Calculated properties

compound, symmetry, functional, density of states within about 0.4 eV of the Fermi level [states/eV per atom]
TaNb2C3, P2/m, PBEsol, 0.344